parallel-stacked AlSe bilayer (GaSe structure) along the AbbA BccB → AbbA CaaC sliding path, site order: bottom to top, uppercase = anion / HSE06-D3(BJ) on r2SCAN+rVV10 geometries (remark: not checked against measurements) / change in the electrostatic potential rise from the vacuum below to the vacuum above -3.2 mV / 2D switchable OOP polarization (half the absolute change in dipole moment per area) 0.014 pC/m
a bilayer of HfSSe (S-Hf-Se from the bottom) on HfSe2 sliding from AbC AbC to AbC BcA stacking, sites lettered from the bottom, anions in capitals, strained to a common lattice / HSE06-D3(BJ) on r2SCAN+rVV10 geometries (remark: not checked against measurements) / change in the electrostatic potential rise from the vacuum below to the vacuum above -46.0 mV / 2D switchable OOP polarization (half the absolute change in dipole moment per area) 0.204 pC/m
ZrSSe on ZrS2 with the Se plane at the interface (Se-Zr-S upward), sliding from AbC AcB to AbC BaC stacking, bottom-up stacking notation, uppercase anions, strained into a commensurate 1×1 cell / HSE06-D3(BJ) on r2SCAN+rVV10 geometries (remark: not checked against measurements) / change in the electrostatic potential rise from the vacuum below to the vacuum above -78.0 mV / 2D switchable OOP polarization (half the absolute change in dipole moment per area) 0.345 pC/m
antiparallel bilayer of Bi2Se3 sliding from AbCaB CbAcB to AbCaB AcBaC stacking, site order: bottom to top, uppercase = anion / r2SCAN+rVV10 (remark: not checked against measurements) / change in the electrostatic potential rise from the vacuum below to the vacuum above -24.4 mV / 2D switchable OOP polarization (half the absolute change in dipole moment per area) 0.108 pC/m / interlayer binding energy 17.88 meV/Å² / sliding energy barrier 25.70 meV per unit cell / lateral sliding barrier divided by the in-plane cell area 1.742 meV/Å² / maximum interlayer shear stress 374 MPa